DFT results

We ran DFT (r2SCAN) on an O atom (bonded to 3 In and 1 Zn; 2.57 Å from the defect) at interstitial H (charge -1; as H on metal; nearest metals Ga at 1.5 Å, Zn at 2.5 Å, In at 2.6 Å, Zn at 2.9 Å and In at 3.3 Å) in InGaZnO4 (amorphous, quench rate = 270 K/ps) (remark: not checked against measurements; a learned potential made the glass; usually not the lowest form at this charge; without the cell's charged background, about 0.2 eV higher per unit of positive charge; with the core hole its sign may differ) and found that its initial-state contribution to the O 1s binding energy shift from the average over O atoms in the defect-free film is -0.33 eV and its change in the atom's initial-state O 1s binding energy on introducing the defect is -0.02 eV.